Simulation summary

amorphous multicomponent oxide with In, Ga and Zn cations in a mole ratio of 2:1:2, In atom (with a share of the trapped electrons; neighbours O at 2.07, 2.22, 2.27 and 2.46 Å; nearest metal In at 2.87 Å; 2.97 Å from the defect) at interstitial H (charge -1; as a hydroxyl; nearest metals Zn at 2.5 Å, In at 2.8 Å, In at 3.0 Å, In at 3.1 Å and Zn at 3.2 Å) | r2SCAN (remark: not checked against measurements; a learned potential made the glass; metals trap two of the electrons, and in HSE06 such forms are almost never as stable as charge +1; without the cell's charged background, about 0.2 eV higher per unit of positive charge; with the core hole its sign may differ) | In 1s XPS binding energy shift (initial-state approximation) referenced to the mean of all In sites in the defect-free film 0.20 eV | initial-state chemical shift of the In 1s XPS binding energy from the same atom's defect-free value -0.20 eV
non-crystalline In-Ga oxide of metal composition In:Ga = 2:1, In atom (neighbours O at 2.06, 2.07, 2.29 and 2.39 Å; H at 1.72 Å; nearest metal In at 3.17 Å; 1.72 Å from the defect) at an O vacancy holding two H (charge 0; as two H on metals; the missing O was bonded to 2 In and 1 Ga; nearest metals Ga at 1.9 Å, In at 2.0 Å, In at 2.1 Å, In at 3.4 Å and In at 3.8 Å) | r2SCAN (remark: not checked against measurements; a learned potential made the glass; the structure isn't a minimum in HSE06; includes a lasting rearrangement of the glass; with the core hole its sign may differ) | In 1s XPS binding energy shift (initial-state approximation) referenced to the mean of all In sites in the defect-free film -0.04 eV | initial-state chemical shift of the In 1s XPS binding energy from the same atom's defect-free value 0.32 eV
non-crystalline In-Ga oxide of metal composition In:Ga = 1:2, In atom (bonded to 6 O; 3.59 Å from the defect) at an O vacancy holding two H (charge 0; as two H on metals; the missing O was bonded to 2 Ga; nearest metals Ga at 1.7 Å, Ga at 1.9 Å, Ga at 2.6 Å, In at 3.4 Å and In at 3.5 Å) | r2SCAN (remark: not checked against measurements; a learned potential made the glass; includes a lasting rearrangement of the glass; with the core hole its sign may differ) | In 1s XPS binding energy shift (initial-state approximation) referenced to the mean of all In sites in the defect-free film -0.39 eV | initial-state chemical shift of the In 1s XPS binding energy from the same atom's defect-free value 0.20 eV
non-crystalline In-Ga oxide of metal composition In:Ga = 3:1, In atom (bonded to 5 O; to 6 O without the defect; 2.61 Å from the defect) at an O vacancy (charge +2; the missing O was bonded to 4 In; nearest metals In at 2.1 Å, In at 2.2 Å, In at 2.4 Å, In at 2.6 Å and In at 3.5 Å) | r2SCAN (remark: not checked against measurements; a learned potential made the glass; the structure isn't a minimum in HSE06; without the cell's charged background, about 0.2 eV higher per unit of positive charge; with the core hole its sign may differ) | In 1s XPS binding energy shift (initial-state approximation) referenced to the mean of all In sites in the defect-free film 0.63 eV | initial-state chemical shift of the In 1s XPS binding energy from the same atom's defect-free value 0.24 eV
amorphous multicomponent oxide with In, Ga and Zn cations in a mole ratio of 4:1:1, In atom (bonded to 6 O; 3.80 Å from the defect) at an O vacancy (charge 0; the missing O was bonded to 4 In; nearest metals In at 1.8 Å, In at 2.0 Å, In at 2.4 Å, In at 2.7 Å and In at 3.6 Å) | r2SCAN (remark: not checked against measurements; a learned potential made the glass; it may ionize in a larger cell; with the core hole its sign may differ) | In 1s XPS binding energy shift (initial-state approximation) referenced to the mean of all In sites in the defect-free film -0.42 eV | initial-state chemical shift of the In 1s XPS binding energy from the same atom's defect-free value 0.16 eV
non-crystalline In-Zn oxide of metal composition In:Zn = 1:5, In atom (bonded to 5 O; 3.94 Å from the defect) at interstitial H (charge -1; as H on metal; nearest metals Zn at 1.6 Å, Zn at 1.8 Å, Zn at 2.2 Å, Zn at 3.3 Å and Zn at 3.3 Å) | r2SCAN (remark: not checked against measurements; a learned potential made the glass; usually not the lowest form at this charge; includes a lasting rearrangement of the glass; without the cell's charged background, about 0.2 eV higher per unit of positive charge; with the core hole its sign may differ) | In 1s XPS binding energy shift (initial-state approximation) referenced to the mean of all In sites in the defect-free film 0.33 eV | initial-state chemical shift of the In 1s XPS binding energy from the same atom's defect-free value -0.06 eV
amorphous InGaZnO₄ (a-InGaZnO₄), In atom (with a share of the trapped electrons; neighbours O at 2.13, 2.26, 2.32, 2.33 and 2.60 Å; nearest metal In at 2.93 Å; 2.01 Å from the defect) at an O vacancy with one H 4.2 Å away (charge -1; as H on metal; the missing O was bonded to 2 In, 1 Ga and 1 Zn; the metals nearest to the vacant site are In at 1.6 Å, In at 2.0 Å, Zn at 2.2 Å, Ga at 3.3 Å and Ga at 3.4 Å) | r2SCAN (remark: not checked against measurements; a learned potential made the glass; metals trap two of the electrons, and in HSE06 such forms are almost never as stable as charge +1; without the cell's charged background, about 0.2 eV higher per unit of positive charge; with the core hole its sign may differ) | In 1s XPS binding energy shift (initial-state approximation) referenced to the mean of all In sites in the defect-free film 0.03 eV | initial-state chemical shift of the In 1s XPS binding energy from the same atom's defect-free value 0.12 eV
amorphous In₂O₃ (a-In₂O₃), In atom (bonded to 6 O; 3.94 Å from the defect) at an O vacancy holding two H (charge +2; as one H on metal and a hydroxyl; the missing O was bonded to 4 In; nearest metals In at 2.1 Å, In at 2.1 Å, In at 2.4 Å, In at 2.6 Å and In at 3.5 Å) | r2SCAN (remark: not checked against measurements; a learned potential made the glass; without the cell's charged background, about 0.2 eV higher per unit of positive charge; with the core hole its sign may differ) | In 1s XPS binding energy shift (initial-state approximation) referenced to the mean of all In sites in the defect-free film -0.58 eV | initial-state chemical shift of the In 1s XPS binding energy from the same atom's defect-free value 0.14 eV
non-crystalline In-Ga oxide of metal composition In:Ga = 1:5, In atom (bonded to 5 O and 1 H; to 5 O without the defect; 1.99 Å from the defect) at an O vacancy holding two H (charge 0; as two H on metals; the missing O was bonded to 1 In and 2 Ga; nearest metals Ga at 2.0 Å, In at 2.0 Å, Ga at 2.4 Å, Ga at 3.0 Å and Ga at 3.2 Å) | r2SCAN (remark: not checked against measurements; a learned potential made the glass; with the core hole its sign may differ) | In 1s XPS binding energy shift (initial-state approximation) referenced to the mean of all In sites in the defect-free film 0.65 eV | initial-state chemical shift of the In 1s XPS binding energy from the same atom's defect-free value 0.40 eV
amorphous In-Ga-Zn oxide (In:Ga:Zn = 10:1:1), In atom (bonded to 6 O; 3.86 Å from the defect) at an O vacancy (charge +2; the missing O was bonded to 4 In; nearest metals In at 2.1 Å, In at 2.2 Å, In at 2.5 Å, In at 2.7 Å and In at 3.0 Å) | r2SCAN (remark: not checked against measurements; a learned potential made the glass; includes a lasting rearrangement of the glass; without the cell's charged background, about 0.2 eV higher per unit of positive charge; with the core hole its sign may differ) | In 1s XPS binding energy shift (initial-state approximation) referenced to the mean of all In sites in the defect-free film 0.11 eV | initial-state chemical shift of the In 1s XPS binding energy from the same atom's defect-free value 0.18 eV
amorphous In-Zn oxide (In:Zn = 2:1), In atom (with a share of the trapped electrons; neighbours O at 2.10, 2.12, 2.15 and 2.16 Å; nearest metal In at 2.80 Å; 2.28 Å from the defect) at an O vacancy (charge 0; the missing O was bonded to 3 In; nearest metals In at 1.7 Å, In at 2.3 Å, In at 2.5 Å, In at 3.0 Å and In at 3.2 Å) | r2SCAN (remark: not checked against measurements; a learned potential made the glass; the structure isn't a minimum in HSE06; with the core hole its sign may differ) | In 1s XPS binding energy shift (initial-state approximation) referenced to the mean of all In sites in the defect-free film 0.29 eV | initial-state chemical shift of the In 1s XPS binding energy from the same atom's defect-free value 0.38 eV
amorphous multicomponent oxide with In, Ga and Zn cations in a mole ratio of 1:3:6, In atom (bonded to 5 O; 3.23 Å from the defect) at interstitial H (charge -1; as H on metal; nearest metals Zn at 1.6 Å, Zn at 1.8 Å, Ga at 2.5 Å, Zn at 3.1 Å and In at 3.2 Å) | r2SCAN (remark: not checked against measurements; a learned potential made the glass; usually not the lowest form at this charge; without the cell's charged background, about 0.2 eV higher per unit of positive charge; with the core hole its sign may differ) | In 1s XPS binding energy shift (initial-state approximation) referenced to the mean of all In sites in the defect-free film 0.27 eV | initial-state chemical shift of the In 1s XPS binding energy from the same atom's defect-free value -0.01 eV
non-crystalline In-Zn oxide of metal composition In:Zn = 1:2, In atom (bonded to 6 O; 3.99 Å from the defect) at an O vacancy holding one H (charge +1; as H on metal; the missing O was bonded to 4 Zn; nearest metals Zn at 1.8 Å, Zn at 1.8 Å, Zn at 2.0 Å, Zn at 2.4 Å and Zn at 3.1 Å) | r2SCAN (remark: not checked against measurements; a learned potential made the glass; without the cell's charged background, about 0.2 eV higher per unit of positive charge; with the core hole its sign may differ) | In 1s XPS binding energy shift (initial-state approximation) referenced to the mean of all In sites in the defect-free film 0.32 eV | initial-state chemical shift of the In 1s XPS binding energy from the same atom's defect-free value 0.06 eV
amorphous In-Ga-Zn oxide (In:Ga:Zn = 3:2:1), In atom (bonded to 5 O; 3.73 Å from the defect) at an O vacancy holding one H (charge -1; as H on metal; the missing O was bonded to 2 In, 1 Ga and 1 Zn; nearest metals Zn at 1.8 Å, Ga at 2.0 Å, In at 2.2 Å, In at 2.6 Å and In at 3.3 Å) | r2SCAN (remark: not checked against measurements; a learned potential made the glass; it may ionize in a larger cell; metals trap two of the electrons, and in HSE06 such forms are almost never as stable as charge +1; includes a lasting rearrangement of the glass; without the cell's charged background, about 0.2 eV higher per unit of positive charge; with the core hole its sign may differ) | In 1s XPS binding energy shift (initial-state approximation) referenced to the mean of all In sites in the defect-free film 0.11 eV | initial-state chemical shift of the In 1s XPS binding energy from the same atom's defect-free value 0.09 eV
non-crystalline In-Zn oxide of metal composition In:Zn = 5:1, In atom (with a share of the trapped electrons; neighbours O at 2.06, 2.21, 2.22 and 2.24 Å; nearest metal In at 3.01 Å; 1.94 Å from the defect) at an O vacancy (charge 0; the missing O was bonded to 3 In; nearest metals In at 1.8 Å, In at 1.9 Å, In at 2.4 Å, Zn at 3.0 Å and In at 3.8 Å) | r2SCAN (remark: not checked against measurements; a learned potential made the glass; with the core hole its sign may differ) | In 1s XPS binding energy shift (initial-state approximation) referenced to the mean of all In sites in the defect-free film 0.37 eV | initial-state chemical shift of the In 1s XPS binding energy from the same atom's defect-free value 0.38 eV
amorphous multicomponent oxide with In, Ga and Zn cations in a mole ratio of 3:1:1, In atom (bonded to 5 O; 3.70 Å from the defect) at interstitial H (charge -1; as a hydroxyl; nearest metals Ga at 2.5 Å, In at 2.6 Å, In at 2.7 Å, Zn at 2.8 Å and In at 2.8 Å) | r2SCAN (remark: not checked against measurements; a learned potential made the glass; it may ionize in a larger cell; metals trap two of the electrons, and in HSE06 such forms are almost never as stable as charge +1; without the cell's charged background, about 0.2 eV higher per unit of positive charge; with the core hole its sign may differ) | In 1s XPS binding energy shift (initial-state approximation) referenced to the mean of all In sites in the defect-free film -0.12 eV | initial-state chemical shift of the In 1s XPS binding energy from the same atom's defect-free value -0.09 eV
amorphous multicomponent oxide with In, Ga and Zn cations in a mole ratio of 1:2:1, In atom (bonded to 6 O; 3.53 Å from the defect) at interstitial H (charge -1; as a hydroxyl; nearest metals Ga at 2.4 Å, Ga at 2.5 Å, In at 3.1 Å, Ga at 3.3 Å and Ga at 3.3 Å) | r2SCAN (remark: not checked against measurements; a learned potential made the glass; metals trap two of the electrons, and in HSE06 such forms are almost never as stable as charge +1; includes a lasting rearrangement of the glass; without the cell's charged background, about 0.2 eV higher per unit of positive charge; with the core hole its sign may differ) | In 1s XPS binding energy shift (initial-state approximation) referenced to the mean of all In sites in the defect-free film 0.41 eV | initial-state chemical shift of the In 1s XPS binding energy from the same atom's defect-free value -0.07 eV
amorphous In-Ga-Zn oxide (In:Ga:Zn = 2:3:1), In atom (bonded to 5 O; 3.39 Å from the defect) at interstitial H (charge +1; as a hydroxyl; nearest metals Ga at 2.4 Å, Ga at 2.5 Å, In at 2.7 Å, Ga at 2.9 Å and Ga at 3.0 Å) | r2SCAN (remark: not checked against measurements; a learned potential made the glass; without the cell's charged background, about 0.2 eV higher per unit of positive charge; with the core hole its sign may differ) | In 1s XPS binding energy shift (initial-state approximation) referenced to the mean of all In sites in the defect-free film -0.25 eV | initial-state chemical shift of the In 1s XPS binding energy from the same atom's defect-free value 0.05 eV
amorphous multicomponent oxide with In, Ga and Zn cations in a mole ratio of 1:4:1, In atom (bonded to 5 O; to 4 O without the defect; 2.76 Å from the defect) at an O vacancy holding two H (charge +2; as one H on metal and a hydroxyl; the missing O was bonded to 1 In, 1 Ga and 1 Zn; nearest metals Ga at 2.0 Å, In at 2.2 Å, Zn at 2.2 Å, Ga at 3.2 Å and Ga at 3.8 Å) | r2SCAN (remark: not checked against measurements; a learned potential made the glass; without the cell's charged background, about 0.2 eV higher per unit of positive charge; with the core hole its sign may differ) | In 1s XPS binding energy shift (initial-state approximation) referenced to the mean of all In sites in the defect-free film 0.43 eV | initial-state chemical shift of the In 1s XPS binding energy from the same atom's defect-free value -0.24 eV
amorphous multicomponent oxide with In, Ga and Zn cations in a mole ratio of 3:1:2, In atom (bonded to 6 O; 2.61 Å from the defect) at interstitial H (charge -1; as a hydroxyl; nearest metals Ga at 2.4 Å, Ga at 2.5 Å, In at 2.6 Å, In at 2.7 Å and Zn at 3.2 Å) | r2SCAN (remark: not checked against measurements; a learned potential made the glass; it may ionize in a larger cell; metals trap two of the electrons, and in HSE06 such forms are almost never as stable as charge +1; without the cell's charged background, about 0.2 eV higher per unit of positive charge; with the core hole its sign may differ) | In 1s XPS binding energy shift (initial-state approximation) referenced to the mean of all In sites in the defect-free film -0.07 eV | initial-state chemical shift of the In 1s XPS binding energy from the same atom's defect-free value -0.14 eV
amorphous multicomponent oxide with In, Ga and Zn cations in a mole ratio of 2:1:3, In atom (bonded to 4 O and 1 H; to 5 O without the defect; 2.07 Å from the defect) at interstitial H (charge -1; as H on metal; nearest metals Ga at 1.6 Å, In at 2.1 Å, In at 2.9 Å, Zn at 3.4 Å and Ga at 3.7 Å) | r2SCAN (remark: not checked against measurements; a learned potential made the glass; usually not the lowest form at this charge; includes a lasting rearrangement of the glass; without the cell's charged background, about 0.2 eV higher per unit of positive charge; with the core hole its sign may differ) | In 1s XPS binding energy shift (initial-state approximation) referenced to the mean of all In sites in the defect-free film 0.35 eV | initial-state chemical shift of the In 1s XPS binding energy from the same atom's defect-free value 0.11 eV
amorphous multicomponent oxide with In, Ga and Zn cations in a mole ratio of 1:3:2, In atom (bonded to 5 O; 3.77 Å from the defect) at an O vacancy with one H 3.8 Å away (charge -1; as H on metal; the missing O was bonded to 3 Ga; the metals nearest to the vacant site are Ga at 1.4 Å, In at 2.1 Å, Zn at 2.4 Å, Ga at 3.3 Å and Ga at 3.4 Å) | r2SCAN (remark: not checked against measurements; a learned potential made the glass; metals trap two of the electrons, and in HSE06 such forms are almost never as stable as charge +1; without the cell's charged background, about 0.2 eV higher per unit of positive charge; with the core hole its sign may differ) | In 1s XPS binding energy shift (initial-state approximation) referenced to the mean of all In sites in the defect-free film 0.15 eV | initial-state chemical shift of the In 1s XPS binding energy from the same atom's defect-free value -0.14 eV